First-principles data

- N adatom defect in free-standing monolayer MoTe2 (2H phase): HSE06 charge state with the lowest formation energy at midgap EF 0.00 e, largest stable q (signed) 1 e, most negative stable charge state -1 e